Simulation summary

Formula, System, Method, Remark, Result
DB_N + F (N back-bonded to 2 Ga and 1 Al) near the Al2O3/Al0.25Ga0.75N(0001) interface, "d = 1.3 Å into Al0.25Ga0.75N, interface 2: N-polar Al0.25Ga0.75N(000-1)/Al2O3", DFT-r2SCAN, "one site in one model; the site was built around H, so may be tight; a lower structure may be missing; the passivant doesn't stay bonded at the defect; the defect moves or rebonds away from this site; not checked against measurements", "binding energy with respect to atomic F (positive = exothermic binding), q = -1 → -1 2.91 eV; fluorine binding energy referenced to the isolated atom (Fermi energy at the center of the Al0.25Ga0.75N bandgap, positive if favorable) 2.91 eV; fluorine binding energy referenced to the isolated atom in the n-type limit (Fermi energy at the CBM of Al0.25Ga0.75N, positive if favorable) 4.26 eV"
V_O with added F near the a-HfO2/a-Al2O3 interface, 0.9 Å into the a-HfO2 from interface 1, HISS, one site in one model; the defect moves or rebonds away from this site; a lower structure may be missing; not checked against measurements, "energy released on binding a free F atom, with the Fermi level at the valence-band maximum of amorphous HfO2 1.79 eV; energy released on binding a free F atom, with the Fermi level at mid-gap of amorphous HfO2 4.97 eV"
an O vacancy with added F near the interface of amorphous Al2O3 on monolayer MoS2, 1.5 Å into the amorphous Al2O3 from interface 1, HSE06+D3(BJ), one site in one model; includes a wider rearrangement of the stack; a lower structure may be missing; not checked against measurements, "binding energy relative to a free F atom, positive if bound, Fermi level at the valence-band top of 1L MoS2 4.03 eV; binding energy of F relative to the free atom (positive = bound), Fermi energy at the gap centre of monolayer MoS2 5.09 eV; Eb relative to an isolated F atom (positive if bound), EF at the conduction-band minimum of monolayer MoS2 6.15 eV"
"interfacial N dangling bond backed by three Ga, with F added, in Si3N4 on the polar faces of GaN", "d = 1.1 Å into GaN, interface 2: N-polar GaN(000-1)/Si3N4", HISS, "one site in one model; the site was built around H, so may be tight; a lower structure may be missing; a nearby site is lower; a lower state of another sort isn't counted; not checked against measurements", "binding energy with respect to atomic F (positive = exothermic binding), q = 0 → 0 2.52 eV; binding energy (BE) relative to gas-phase atomic F (EF − E_VBM = 0 in GaN, positive means bound) 2.52 eV"
fluorine–oxygen-vacancy complex in the vicinity of the Si(001)–HfO2 interface, 2.7 Å deep in a-HfO2 from interface 1 (top (001) surface of Si), HISS, one site in one model; a nearby site is lower; a lower state of another sort isn't counted; a lower structure may be missing; not checked against measurements, "E_bind (isolated F atom reference, EF = E_VBM(Si), > 0 if bound) 5.12 eV; energy required to remove F as a free atom with EF at the center of the Si bandgap 5.82 eV; energy required to remove F as a free atom with EF at the bottom of the Si conduction band 6.53 eV"
N vacancy with added F near the interface of Si3N4 on the polar faces of Al0.25Ga0.75N, "cation-polar (0001) Al0.25Ga0.75N/Si3N4 interface #1, site 3.9 Å into Al0.25Ga0.75N", DFT-r2SCAN, one site in one model; not checked against measurements, "binding energy with respect to atomic F (positive = exothermic binding), q = +2 → +2 6.44 eV; binding energy with respect to atomic F (positive = exothermic binding), q = +1 → +1 4.27 eV; binding energy with respect to atomic F (positive = exothermic binding), q = 0 → 0 4.71 eV; binding energy (BE) relative to gas-phase atomic F (EF − E_VBM = 0 in Al0.25Ga0.75N, positive means bound) 6.35 eV; fluorine binding energy referenced to the isolated atom (Fermi energy at the center of the Al0.25Ga0.75N bandgap, positive if favorable) 5.05 eV; fluorine binding energy referenced to the isolated atom in the n-type limit (Fermi energy at the CBM of Al0.25Ga0.75N, positive if favorable) 4.50 eV"
"N replacing O, plus added F, near the interface of an amorphous HfO2 layer on amorphous In2O3", 5.5 Å into the a-In2O3 from interface 1, DFT-r2SCAN, one site in one model; includes a wider rearrangement of the stack; an unsure charge correction; its depth differs with its charge; not checked against measurements, "binding energy with respect to atomic F (positive = exothermic binding), q = +6 → +6 4.52 eV; energy released on binding a free F atom, with the Fermi level at the valence-band maximum of amorphous In2O3 3.34 eV; energy released on binding a free F atom, with the Fermi level at mid-gap of amorphous In2O3 3.91 eV"
V_O with added F near the a-Al2O3/a-SiO2 interface, 5.2 Å into the a-Al2O3 from interface 1, DFT-HSE06, one site in one model; not checked against measurements, "binding energy with respect to atomic F (positive = exothermic binding), q = 0 → 0 5.73 eV; binding energy with respect to atomic F (positive = exothermic binding), q = -1 → -1 6.57 eV; fluorine binding energy (positive when bound, relative to the free atom) for EF at the bottom of the conduction band of amorphous Al2O3 5.90 eV"